Calculated properties

ZrS2 (space group P2_1/m), (100)-oriented surface, 19.2 Å film by PBEsol => electron affinity χ 5.09 eV
VMgO3 (space group Cmcm), (010)-oriented surface, 20.3 Å film by HSE06 => electron affinity χ 3.07 eV
TaNa2CsS4 (space group I-42m), (100)-oriented surface, 3.6 Å film by PBEsol => electron affinity χ 3.17 eV
AgRbO2 (space group Cmcm), (100)-oriented surface, 11.6 Å film by LDA => electron affinity χ 3.65 eV
PtZr2Si2 (space group P4/mbm), (100)-oriented surface, 6.3 Å film by r2SCAN => electron affinity χ 3.65 eV
SrSiO3 (space group Pna2_1), (010)-oriented surface, 16.9 Å film by LDA => electron affinity χ 1.43 eV
Sn2CaBr6 (space group C2/m), freestanding sheet, 1 layer by HSE06 => electron affinity χ 3.69 eV
SrCuNiF6 (space group C2), (100) surface, 5.4 Å film by HSE06 => electron affinity χ 3.96 eV
LiC2HO2 (space group P-1), (010)-oriented surface, 14.1 Å film by HSE06 => electron affinity χ 2.80 eV
AgBa2SbO6 (space group I4/m), (100)-oriented surface, 8.4 Å film by MS0 => electron affinity χ 5.01 eV
GaAl4As4Sb (space group I-4m2), (100) surface, 8.2 Å film by HSE06 => electron affinity χ 3.98 eV
TlAsS2 (space group P-1), freestanding sheet, 1 layer by HSE06 => electron affinity χ 3.31 eV
CaO2, (001) thin film, about 14 Å thick by r2SCAN => electron affinity χ 1.71 eV
MoFeO4Cl (space group P4/nmm), freestanding sheet, 1 layer by r2SCAN+rVV10 (remark: not the ground state) => electron affinity χ 6.59 eV
PtTeSe4 (space group P-1), freestanding sheet, 1 layer by optB88-vdW => electron affinity χ 4.71 eV
CuF3 (space group C2/m), freestanding sheet, 1 layer by HISS => electron affinity χ 8.14 eV